Computed values

| crystal | system | functional | remark | fraction of electrons reflected into a different band |
|---|---|---|---|---|
| bare MnP-type NiSi(010) with an atomically flat surface | 1×1 lateral periodicity | DFT (r2SCAN) | not checked against measurements | 0.19 |
| FeB-type TiSi(010) with a flat, clean surface | primitive surface cell | DFT (r2SCAN) | not checked against measurements | 0.28 |
| Si-terminated B20 RhSi(110) with a flat, clean surface | cut with its top layer 0.61 Å above the next (Rh/Si) layer, primitive surface cell | DFT (r2SCAN) | not checked against measurements; leaves out conduction by topological surface states | 0.28 |
| Pnma Rh2Si(010) with a flat, clean surface | primitive surface cell | DFT (r2SCAN) | not checked against measurements | 0.33 |